InCdLiSe<sub>3</sub> [P2<sub>1</sub>]
functional: r2SCAN+rVV10
net magnetization: 0.00 μB per atom

W2NCl9 [P21/c], interstitial Be
functional: the study of a defect (r2SCAN+rVV10, against HSE06's band edges)
defect formation energy (DFE) with E<sub>F</sub> at the center of the band gap, under defect-favoring growth conditions: 0.37 eV
ΔE<sub>f</sub> of the interstitial (E<sub>F</sub> at mid-gap, μ of the pure element): -2.86 eV

Ba3GeO5 [I4/mcm], neutral Ge vacancy, Ge-rich
functional: r2SCAN
defect formation enthalpy ΔH<sub>f</sub>: 9.27 eV

La2Pt4B [P21/m], no spin
functional: r2SCAN
atomic volume: 20.1 A^3/atom

Al<sub>3</sub>Pt<sub>2</sub>La [C2/m], (11-3) slab
functional: r2SCAN
work function φ: 3.99 eV

Co<sub>2</sub>FeY<sub>2</sub> [Immm], (013) slab
functional: r2SCAN
work function φ: 3.46 eV

RhLiTe<sub>2</sub> [P-3m1]
functional: r2SCAN+rVV10
net magnetization: 0.00 μB per atom

In<sub>2</sub>Ag<sub>2</sub>GeS<sub>6</sub> [Cc]
functional: DD-r2SCANH with spin-orbit coupling
calculated band gap E<sub>g</sub>: 2.37 eV
measured: optical gap 1.96 eV (single crystal, 300 K, at fixed absorption level 300 cm-1, optical transmission)

Sc<sub>4</sub>Sb<sub>3</sub>S [Cmmm]
functional: PBEsol
B<sub>0</sub>: 78 GPa

V<sub>3</sub>Sr<sub>4</sub>O<sub>10</sub> [I4/mmm], (001) slab
functional: r2SCAN
ΔE<sub>ads</sub> of undissociated H<sub>2</sub> at the r²SCAN level: -0.10 eV

Al<sub>3</sub>Pd<sub>4</sub>Ca<sub>2</sub> [Cmce]
functional: r2SCAN
B<sub>0</sub>: 100 GPa

LuAP perovskite
functional: r2SCAN
volumetric mass density: 8.37 g/cm³
E<sub>compound</sub> − E<sub>competing</sub> phases: 8 meV per atom
cohesive energy: 6.90 eV per atom
measured: density 8.34 g/cm³ (perovskite, single crystal)

CoFe<sub>2</sub>B<sub>2</sub> [P4/mbm]
functional: r2SCAN
E<sub>f</sub>: -0.24 eV per atom

Tl<sub>3</sub>NaSe<sub>4</sub> [P4/mcc]
functional: HSE06
calculated minimum direct energy gap: 1.62 eV

MoSn<sub>11</sub>Pb<sub>4</sub>Te<sub>16</sub> [I4/mmm]
functional: r2SCAN+rVV10
shear elastic modulus: 24 GPa
E-modulus: 59 GPa

Al<sub>2</sub>Si<sub>2</sub>O<sub>7</sub> [C2/c], neutral aluminum vacancy (VAl), aluminum-rich environment
functional: r2SCAN+rVV10
defect formation enthalpy ΔH<sub>f</sub>: 14.04 eV

InZr<sub>2</sub>Sc [I4/mmm], (112) slab
functional: r2SCAN+rVV10
specific surface energy: 1.63 J m-2

Ni<sub>4</sub>MgO<sub>8</sub> [R-3m]
functional: r2SCAN
shear elastic modulus: 72 GPa
E-modulus: 180 GPa

AlRuSc [P4/nmm]
functional: r2SCAN
net magnetization: 0.00 μB per atom

Ti<sub>3</sub>CO<sub>3</sub> [P2<sub>1</sub>/m]
functional: r2SCAN
atomic volume: 10.6 A^3/atom

Pd<sub>4</sub>YSi<sub>2</sub> [P4<sub>2</sub>/mnm]
functional: r2SCAN
atomic volume: 16.2 A^3/atom

Al<sub>5</sub>Sb<sub>3</sub>Te<sub>3</sub> [Cm], (010) slab, slab: large
functional: the study of adsorption in HSE06+D4 (starting from r2SCAN+rVV10's structures)
HSE06-D4 E<sub>ad</sub> of H: 0.42 eV

Ca10Si3O12(SO4)3F2 [P-6]
functional: HSE06
calculated band gap E<sub>g</sub>: 6.36 eV

In<sub>9</sub>Cu<sub>4</sub>Mg<sub>11</sub> [Cmmm]
functional: r2SCAN
volumetric mass density: 5.28 g/cm³
E<sub>compound</sub> − E<sub>competing</sub> phases: 25 meV per atom
cohesive energy: 2.44 eV per atom
density of states at the Fermi level: 0.34 per eV per atom